* α-cristobalite SiO2(101) with 4.9 single silanols per nm², band of the Si-O stretch of O bonded to Mo and Si (mixed with the Mo-O stretch of O bonded to Mo and Si; one mode per cell) at the reacting site after the step O-MoCl4* + H2O → O-MoCl3(OH)* + HCl (earlier: MoCl5 binds at O-H and loses Cl as HCl), 1.6 nm² cell: rev-vdW-DF2 (remark: the product may have lower forms) bond length averaged over the stretching bonds 1.678 Å
* hydroxylated α-Al2O3(0001) surface with 15.3 bridging OH groups per nm², band of the O-H stretch of OH bonded to two Al (one mode per cell) at the reacting site before the step O-SiMe3* + TiCl4 → O-TiCl3* + SiMe3Cl (earlier: SiMe3(NMe2) binds at O-H and loses NMe2 as HNMe2), simulation cell of 1.4 nm²: rev-vdW-DF2 bond length averaged over the stretching bonds 0.972 Å
* 2×1-reconstructed (100) face of silicon with one hydrogen atom chemisorbed on every dimer atom, band of the Si-H stretch of SiH bonded to three Si (5 modes per cell) at the reacting site before the step Si-H* + Ir(acac)3 → Si-Ir(acac)2* + Hacac, simulation cell of 1.2 nm²: DFT-PBEsol bond length averaged over the stretching bonds 1.506 Å
* β-Si3N4(0001) with 6.0 NH2 and 6.0 NH per nm², band of the symmetric N-H stretch of NH2 bonded to Hf (3 modes per cell) at the reacting site after the step N-HfCl(NH2)2* + NH3 → N-Hf(NH2)3* + HCl (earlier: HfCl4 binds at N-H and loses Cl as HCl, then NH3 replaces the grafted group's Cl with NH2, releasing HCl (twice)), 1.5 nm² cell: DFT-PBEsol (remark: the product may have lower forms) bond length averaged over the stretching bonds 1.023 Å
* hydroxylated (001) face of monoclinic-phase HfO2 with bridge-bonded OH at an areal density of 7.6 nm⁻², band of the O-H stretch of OH bonded to three Hf (one mode per cell) at the reacting site before the step O-H* + O-HfCl3* → (O)2HfCl2* + HCl (earlier: HfCl4 binds at O-H and loses Cl as HCl; one surface proton had also moved), simulation cell of 1.1 nm²: DFT-PBEsol bond length averaged over the stretching bonds 0.984 Å
* amorphous InGaZnO4 surface with 6.9 OH groups per nm², band of the Ga-O stretch of OH bonded to Ga (one mode per cell) at the reacting site before the step O-H* + SiH3(NiPr2) → O-SiH3* + HNiPr2, simulation cell of 1.2 nm²: rev-vdW-DF2 (remark: one small patch, and a learned potential made the glass) bond length averaged over the stretching bonds 1.807 Å